Computed values

[HSE06 hybrid DFT] La13Ir3O24 in R-3: calculated energy gap including spin-orbit interaction = 3.13 eV, ρ = 7.20 g/cm³, energy relative to competing phases = 31 meV atom⁻¹
[HSE06 hybrid DFT] Ag16Cu7Rh(PO4)8 in P1: calculated energy gap including spin-orbit interaction = 1.25 eV
[HSE06 hybrid DFT] PbCd5O4(BO3)2 in Pnma: calculated energy gap including spin-orbit interaction = 2.13 eV
[HSE06 hybrid DFT] Ga16Al15Si2As31 in P1: calculated energy gap including spin-orbit interaction = 1.74 eV
[r2SCANh] Ga15RhSn8O40 in P1: calculated energy gap including spin-orbit interaction = 2.34 eV, ρ = 5.95 g/cm³, energy relative to competing phases = 89 meV atom⁻¹
[HSE06 hybrid DFT] Ba32Y15AgO48F16 in Cm: calculated energy gap including spin-orbit interaction = 2.05 eV
[r2SCANh] Zn16PbSn7Si8P32 in P-4: calculated energy gap including spin-orbit interaction = 1.70 eV, ρ = 4.13 g/cm³, energy relative to competing phases = 20 meV atom⁻¹
[HSE06 hybrid DFT] InGa6Al5O18 in P3: calculated energy gap including spin-orbit interaction = 5.32 eV
[HSEsol] Ba24IrSb7(BO3)8 in P-3m1: calculated energy gap including spin-orbit interaction = 1.63 eV, ρ = 5.31 g/cm³, energy relative to competing phases = 21 meV atom⁻¹
[HSE06 hybrid DFT] Tb7BiO12 in Pa-3 (remark: 4f levels left out): calculated energy gap including spin-orbit interaction = 3.72 eV
[HSEsol] Mg13InTe7Se7 in P1: calculated energy gap including spin-orbit interaction = 1.60 eV, ρ = 3.76 g/cm³, energy relative to competing phases = 65 meV atom⁻¹
[HSE06 hybrid DFT] Ba23YBiTh7S56 in Amm2: calculated energy gap including spin-orbit interaction = 1.49 eV
[HSE06 hybrid DFT] Li11Sr4Ca4CuP4N16 in P1: calculated energy gap including spin-orbit interaction = 3.03 eV, ρ = 3.41 g/cm³, energy relative to competing phases = 22 meV atom⁻¹
[HSE06 hybrid DFT] Zr15GeO32 in P1: calculated energy gap including spin-orbit interaction = 5.21 eV
[HSE06 hybrid DFT] Ba4CaZnSe2O12 in R-3m: calculated energy gap including spin-orbit interaction = 2.46 eV, ρ = 6.34 g/cm³, energy relative to competing phases = 69 meV atom⁻¹
[HSE06 hybrid DFT] Tl23Hg(P2O7)6 in P1: calculated energy gap including spin-orbit interaction = 2.60 eV